First-principles data

ZnInGaO4 [R3m], boron incorporated on the indium sublattice, ordered supercell, q = +3, 1 unpaired electron, off-site B by HSE06 → B self-force constant along the softest principal axis 23.4 eV/Å², on-site IFC of B (intermediate axis) 26.5 eV/Å², on-site force constant of B along the stiffest direction 29.1 eV/Å²
cubic In2O3, boron incorporated on the indium sublattice, In site of C2 symmetry, charge state +3, 1 unpaired electrons, B displaced off the site by HSE06 → B self-force constant along the softest principal axis 20.7 eV/Å², on-site IFC of B (intermediate axis) 24.2 eV/Å², on-site force constant of B along the stiffest direction 34.6 eV/Å²